Crystal	Case	Functional	Remark	Result
P-4m2 Si3Ge with 3.8×10²⁰ Tl atoms/cm³ occupying 3.12% of the Ge positions	ordered alloy, periodic dopants in charge state q = 0, undoped lattice parameters from r2SCAN, w/o SOC	TASK on r²SCAN geometries	not checked against measurements	E_VBM − EF (pristine host, rigid bands, equal hole concentration) 0.209 eV; electronic density of states at EF from the undoped band structure, held rigid with the same number of valence band holes 3e+21 per eV per cm³
F-43m InAs host with calcium incorporated at 1.56% of the indium lattice positions (2.8×10²⁰ cm⁻³)	without spin-orbit coupling, r2SCAN+rVV10 cell size and shape kept as before doping, periodically spaced neutral dopants	TASK on r²SCAN geometries	not checked against measurements	valence band maximum relative to the Fermi level in the undoped crystal with the same hole density and a uniform neutralising background 0.119 eV
AlP (F-43m) with Zn on 3.12% of the Al sites (7.6×10²⁰ cm⁻³)	periodic array of neutral dopants, at the undoped r2SCAN lattice, no spin-orbit coupling	HSE06 on r²SCAN geometries	not checked against measurements	valence band maximum relative to the Fermi level in the undoped crystal with the same hole density and a uniform neutralising background 0.139 eV
GaSb (F-43m) with Ge on 3.12% of the Sb sites (5.5×10²⁰ cm⁻³)	periodic array of neutral dopants, at the undoped r2SCAN+rVV10 lattice, no spin-orbit coupling	LAK on r²SCAN geometries	not checked against measurements	E_VBM − EF (pristine host, rigid bands, equal hole concentration) 0.255 eV; electronic density of states at EF from the undoped band structure, held rigid with the same number of valence band holes 3.4e+21 per eV per cm³
F-43m phase of BAs with Be-for-B substitution at 6.25% of the B positions (doping level 2.3×10²¹ cm⁻³)	periodically doped with neutral impurities, r2SCAN cell parameters from before doping, excluding SOC	LAK on r²SCAN geometries	not checked against measurements; the Fermi level is uncertain	EV − EF 0.546 eV; EC − EF 2.182 eV
F-43m InP host with mercury incorporated at 3.12% of the indium lattice positions (6.1×10²⁰ cm⁻³)	without spin-orbit coupling, r2SCAN+rVV10 cell size and shape kept as before doping, periodically spaced neutral dopants	HSE06 on r²SCAN geometries	not checked against measurements	valence band maximum relative to the Fermi level in the undoped crystal with the same hole density and a uniform neutralising background 0.185 eV
F-43m phase of BAs with Mg-for-B substitution at 3.12% of the B positions (doping level 1.1×10²¹ cm⁻³)	periodically doped with neutral impurities, r2SCAN cell parameters from before doping, excluding SOC	r2SCAN meta-GGA	not checked against measurements	EV − EF 0.310 eV; EC − EF 1.496 eV
GaAlAs2 (P-4m2) with Mg on 12.5% of the Ga sites (1.4×10²¹ cm⁻³)	ordered alloy, periodic array of neutral dopants, at the undoped r2SCAN lattice, no spin-orbit coupling	r2SCAN meta-GGA	not checked against measurements	EV − EF 0.249 eV; EC − EF 1.838 eV
F-43m GaSb host with silicon incorporated at 1.56% of the antimony lattice positions (2.7×10²⁰ cm⁻³)	without spin-orbit coupling, r2SCAN+rVV10 cell size and shape kept as before doping, periodically spaced neutral dopants	r2SCAN meta-GGA	not checked against measurements	E_VBM − EF (pristine host, rigid bands, equal hole concentration) 0.163 eV; electronic density of states at EF from the undoped band structure, held rigid with the same number of valence band holes 2.6e+21 per eV per cm³
magnesium-doped germanium (Fd-3m) with a substitutional dopant concentration of 3.4×10²⁰ cm⁻³ (0.781 at.%)	periodically doped with neutral impurities, r2SCAN cell parameters from before doping, excluding SOC, CB edge read at the L point	TASK on r²SCAN geometries	not checked against measurements; the band is ill-defined at some k-points	EV − EF 0.278 eV; EC − EF 0.953 eV
GaAlAs2 (P-4m2) with Be on 3.12% of the Ga sites (3.4×10²⁰ cm⁻³)	ordered alloy, periodic array of neutral dopants, at the undoped r2SCAN lattice, no spin-orbit coupling	r2SCAN meta-GGA	not checked against measurements	valence band maximum relative to the Fermi level in the undoped crystal with the same hole density and a uniform neutralising background 0.121 eV
F-43m AlSb host with zinc incorporated at 1.56% of the aluminum lattice positions (2.7×10²⁰ cm⁻³)	without spin-orbit coupling, r2SCAN+rVV10 cell size and shape kept as before doping, periodically spaced neutral dopants	TASK on r²SCAN geometries	not checked against measurements	EV − EF 0.112 eV; EC − EF 2.155 eV
SiGe (F-43m) with Cd on 6.25% of the Ge sites (1.5×10²¹ cm⁻³)	ordered alloy, periodic array of neutral dopants, at the undoped r2SCAN lattice, no spin-orbit coupling	LAK on r²SCAN geometries	not checked against measurements	E_VBM − EF (pristine host, rigid bands, equal hole concentration) 0.660 eV; electronic density of states at EF from the undoped band structure, held rigid with the same number of valence band holes 7.8e+21 per eV per cm³